Calculated properties

| Compound | Space group | Case | Theory | Remark | Result |
|---|---|---|---|---|---|
| tetragonal zircon bismuth vanadate | - | (001) biaxial strain, ε = +2.4% | PBEsol | - | reciprocal of the direction-averaged inverse hole effective mass 0.847 m₀; ΔE vs. the undeformed cell 8.146 meV/atom; mean biaxial stress (tension positive) 3.859 GPa |
| AgAlZrSe4 | I-4 | - | r2SCAN | - | reciprocal of the direction-averaged inverse hole effective mass 1.288 m₀ |
| manganese hexafluorotitanate (MnTiF6) | Fm-3m | (111) biaxial strain, ε = -1% | r2SCAN | doubtful | reciprocal of the direction-averaged inverse hole effective mass 1.503 m₀ |
| monoclinic benzene (C6H6) | - | under 2 GPa | r²SCAN+rVV10 | doubtful | reciprocal of the direction-averaged inverse hole effective mass 2.103 m₀ |
| B2PAs | R3m | (10-10) biaxial strain, ε = -2.4% | GLLB-SC | - | reciprocal of the direction-averaged inverse hole effective mass 0.258 m₀ |
| Ga3Al3P4As2 | P3m1 | - | PBEsol | - | reciprocal of the direction-averaged inverse hole effective mass 0.251 m₀; polycrystalline shear modulus in the Voigt-Reuss-Hill approximation 46.40 GPa; Hill-averaged Young's modulus 116.7 GPa; second-order elastic constant C11 150.4 GPa; second-order elastic constant C12 49.18 GPa |
| Y2Ga4AlBN8 | Amm2 | - | PBEsol | - | reciprocal of the direction-averaged inverse hole effective mass 1.066 m₀; median energy of optical excitations 6.077 eV |
| copper(II) metaarsenite (CuAs2O4) | P4_2/mbc | (110) biaxial strain, ε = +1.5% | r²SCAN+D3(BJ) | doubtful | reciprocal of the direction-averaged inverse hole effective mass 2.830 m₀ |
| SrAg2S2 | I4_1/amd | - | r2SCAN | - | reciprocal of the direction-averaged inverse hole effective mass 0.509 m₀ |
| IrSbP | P21/c | -0.8% biaxial strain in the (001) plane | r2SCAN | doubtful | reciprocal of the direction-averaged inverse hole effective mass 0.337 m₀ |
| Cd4ZnS4Te | Imm2 | - | TASK | doubtful | reciprocal of the direction-averaged inverse hole effective mass 0.557 m₀ |
| C38H22 | P2_1/c | under 2 GPa | MS1 | - | reciprocal of the direction-averaged inverse hole effective mass 2.674 m₀ |